With PET-OMat-S (machine-learned potential), we obtain for cubic CrRuIrGa (space group F-43m, no. 216) (remark: not the ground state) a lowest optical-branch frequency at the BZ center (negative for an imaginary mode) of 181.2 cm-1.